ordered ZnSn<sub>0.5</sub>Si<sub>0.5</sub>N<sub>2</sub> (space group Pmn2<sub>1</sub>), germanium on the silicon site, 1 in 4 / DFT (r2SCAN) / substitution energy E<sub>sub</sub> 2.50 eV
CV<sub>2</sub> (space group P-3m1), rhenium on the vanadium site, 1 in 18 / PET-OMAD-S (machine-learned potential) / substitution energy E<sub>sub</sub> 0.62 eV
powellite (calcium molybdate), gallium on the molybdenum site, 1 in 4 / DFT-LDA (remark: doubtful: it includes the strain energy of another functional's geometry) / substitution energy E<sub>sub</sub> 9.08 eV
delafossite silver indium oxide, antimony on the indium site, 1 in 7 / optB88-vdW (remark: doubtful: it includes the strain energy of another functional's geometry) / substitution energy E<sub>sub</sub> 1.31 eV
ZrSn3S4Se4 (space group C2/m), Te substituting for S (next to 2 Sn and 1 Zr), 1 in 8 / SevenNet-l3i5 (machine-learned potential) / substitution energy E<sub>sub</sub> 0.54 eV
Nb4InC2P (space group P-6m2), As substituting for P, 1 in 4 / hybrid DFT (HSE06) / substitution energy E<sub>sub</sub> 0.73 eV
YSc<sub>2</sub>In<sub>3</sub>N<sub>6</sub> (space group Pmmm), sulfur on the nitrogen site (next to 4 In and 2 Sc), 1 in 24 / r2SCAN+D3(BJ) (remark: doubtful: it includes the strain energy of another functional's geometry) / substitution energy E<sub>sub</sub> 0.63 eV
GeSb<sub>4</sub>S<sub>7</sub> (space group P2<sub>1</sub>/m), phosphorus on the sulfur site (site 6 of 7), 1 in 28 / DFT (r2SCAN) (remark: doubtful: it includes the strain energy of another functional's geometry) / substitution energy E<sub>sub</sub> 1.70 eV
B2 CoGa, cadmium on the gallium site, 1 in 16 / DFT (r2SCAN) (remark: doubtful: it includes the strain energy of another functional's geometry) / substitution energy E<sub>sub</sub> 1.47 eV
CdZnGeO<sub>4</sub> (space group Imma), indium on the zinc site, 1 in 4 / r2SCAN+SOC (remark: doubtful) / substitution energy E<sub>sub</sub> 0.70 eV
MgZr6Sn (space group P-6m2), Ta substituting for Zr (site 1 of 2), 1 in 18 / SevenNet-0 (machine-learned potential) / substitution energy E<sub>sub</sub> 0.61 eV
TiW<sub>2</sub>Mn (space group F-43m), iron on the manganese site, 1 in 8 / DFT (r2SCAN) / substitution energy E<sub>sub</sub> 0.17 eV
MgScIrNi (space group F-43m), Au substituting for Ir, 1 in 8 / r2SCAN+rVV10 / substitution energy E<sub>sub</sub> 0.29 eV
monoclinic Cd3SSeTe (space group Cc, monoclinic), Bi substitutional on Te, 1 in every 6 substituted / r2SCAN+D3(BJ)-ATM (remark: doubtful: it includes the strain energy of another functional's geometry) / substitution energy E<sub>sub</sub> 2.22 eV
Sc5Ga2Si (space group Fmmm), Mg substituting for Sc (11-fold site), 1 in 20 / hybrid DFT (HSE06) / substitution energy E<sub>sub</sub> 0.69 eV
L21 MnFe<sub>2</sub>Si, lithium on the silicon site, 1 in 8 / DFT (PBEsol) / substitution energy E<sub>sub</sub> 2.55 eV
VNiGa (space group P-6m2), Al substituting for Ga, 1 in 12 / DFT (r2SCAN) (remark: doubtful: the cells may be in different spin or electronic states, so their differences needn't come from the stated change) / substitution energy E<sub>sub</sub> -1.00 eV
LT-TiPtGe, vanadium on the titanium site, 1 in 8 / hybrid DFT (HSE06) (remark: doubtful: it includes the strain energy of another functional's geometry) / substitution energy E<sub>sub</sub> 1.54 eV
C54 RuAl<sub>2</sub>, lead on the ruthenium site, 1 in 8 / PET-OMAD-S (machine-learned potential) / substitution energy E<sub>sub</sub> 5.91 eV
ordered Hf<sub>0.5</sub>Ti<sub>0.5</sub>Ga (space group P4/mmm), molybdenum on the hafnium site, 1 in 8 / hybrid DFT (HSE06) / substitution energy E<sub>sub</sub> 0.67 eV
TiTa<sub>5</sub>C<sub>3</sub> (space group R3), molybdenum on the tantalum site (site 2 of 3), 1 in 20 / WC (remark: doubtful: it includes the strain energy of another functional's geometry) / substitution energy E<sub>sub</sub> 0.56 eV
TaPd (space group P4/nmm), bismuth on the palladium site, 1 in 16 / MACE-MPA-0 (machine-learned potential) / substitution energy E<sub>sub</sub> 1.99 eV
Ga3AlP2Sb2 (space group R3m), Cd substituting for Ga (site 1 of 3), 1 in 12 / DFT (r2SCAN) / substitution energy E<sub>sub</sub> 0.36 eV
Cd<sub>3</sub>Hg<sub>3</sub>S<sub>5</sub>Se (space group P1), aluminum on the mercury site (site 1 of 3), 1 in 9 / DFT (r2SCAN) / substitution energy E<sub>sub</sub> -1.88 eV